| Formula | System | Method | Remark | Result |
|---|---|---|---|---|
| fluorosilicate glass (SiOF) with 7% F (modelled as Si36F8O68) | reaction Si-O + HBr → Si-Br + H-O of one molecule with one Si-O bond, at one 1.59 Å bond picked as typical, with the attacked Si bonded to 1 F and 3 O, and the leaving O to 2 Si at an angle of 153° to the bond, before the molecule comes | r²SCAN+rVV10 | the glass is a bond-switching model | net Bader charge of the silicon atom under attack 3.28 e; partial charge (Bader) on the leaving O -1.64 e |
| hydrogenated amorphous SiC with 42 atomic percent hydrogen (simulated as Si₄₀C₄₄H₆₀) | reaction Si-H + CH3OH → Si-OCH3 + H2 of one molecule with one Si-H bond, at one 1.49 Å bond picked as typical, with the attacked Si bonded to 1 H and 3 C, and the leaving H to 1 Si, before the molecule comes | r²SCAN+rVV10 | the glass is a bond-switching model | net Bader charge of the silicon atom under attack 2.76 e; partial charge (Bader) on the leaving H -0.67 e |
| organosilicate glass (SiCOH) with one methyl group to each Si (modelled as Si22C22O33H66) | reaction Si-CH3 + HBr → Si-Br + CH4 of one molecule with one Si-CH3 bond, at one 1.85 Å bond picked for a low transition state, with the attacked Si bonded to 2 O and 2 C, and the leaving C to 3 H and 1 Si at angles of 111°, 111° and 113° to the bond, before the molecule comes | r²SCAN+rVV10 | the glass is a bond-switching model | net Bader charge of the silicon atom under attack 3.04 e; partial charge (Bader) on the leaving C -0.73 e |
| glassy La₂Si₂O₇ | reaction Si-O + HF → Si-F + H-O of one molecule with one Si-O bond, at one 1.63 Å bond picked for a low transition state, with the attacked Si bonded to 4 O, and the leaving O to 1 Si and 2 La at angles of 94° and 133° to the bond, before the molecule comes | r²SCAN+rVV10 | a learned potential made the glass | net Bader charge of the silicon atom under attack 3.22 e; partial charge (Bader) on the leaving O -1.54 e |
| amorphous silicon oxycarbide with 9% C and no H (modelled as Si42C10O64) | reaction Si-C + HBr → Si-Br + H-C of one molecule with one Si-C bond, at one 1.88 Å bond picked for a low transition state, with the attacked Si bonded to 2 O and 2 C, and the leaving C to 4 Si at angles of 87°, 109° and 139° to the bond, before the molecule comes | r²SCAN+rVV10 | the glass is a bond-switching model | net Bader charge of the silicon atom under attack 3.02 e; partial charge (Bader) on the leaving C -2.75 e |
| glassy Y₂Si₂O₇ | reaction Si-O + NH3 → Si-NH2 + H-O of one molecule with one Si-O bond, at one 1.65 Å bond picked for a low product, with the attacked Si bonded to 4 O, and the leaving O to 1 Si and 2 Y at angles of 92° and 122° to the bond, before the molecule comes | r²SCAN+rVV10 | a learned potential made the glass | net Bader charge of the silicon atom under attack 3.20 e; partial charge (Bader) on the leaving O -1.57 e |
| glassy Zn₂SiO₄ | reaction Si-O + CH3OH → Si-OCH3 + H-O of one molecule with one Si-O bond, at one 1.66 Å bond picked for a low transition state and for a low product, with the attacked Si bonded to 4 O, and the leaving O to 1 Si and 2 Zn at angles of 125° and 130° to the bond, in the product | r²SCAN+rVV10 | a learned potential made the glass; other bonds change too | net Bader charge of the silicon atom under attack 3.22 e; partial charge (Bader) on the leaving O -1.26 e; AIM charge on the oxygen atom from the reactant molecule -1.39 e; net Bader charge on the transferring H 0.60 e |
| glassy Si₄O₅N₂ | reaction Si-N + HBr → Si-Br + H-N of one molecule with one Si-N bond, final state for a typical Si–N bond (1.73 Å), Si coordinated by 2 O and 2 N, leaving N coordinated by 3 Si, angles to the bond 123° and 125° | r²SCAN+rVV10 | a learned potential made the glass; the attacked bond doesn't fully break | net Bader charge of the silicon atom under attack 3.10 e; partial charge (Bader) on the leaving N -1.98 e; AIM charge on the bromine atom from the reactant molecule -0.66 e; net Bader charge on the transferring H 0.43 e |
| amorphous SiOCN with 11% H (modelled as Si40O40N18C10H14) | reaction Si-O + H2S → Si-SH + H-O of one molecule with one Si-O bond, at one 1.61 Å bond picked as typical, with the attacked Si bonded to 2 O, 1 N and 1 C, and the leaving O to 2 Si at an angle of 152° to the bond, at the transition state | r²SCAN+rVV10 | the glass is a bond-switching model; the attacked bond doesn't fully break | net Bader charge of the silicon atom under attack 2.96 e; partial charge (Bader) on the leaving O -1.54 e; AIM charge on the sulfur atom from the reactant molecule -0.59 e; net Bader charge on the transferring H 0.66 e |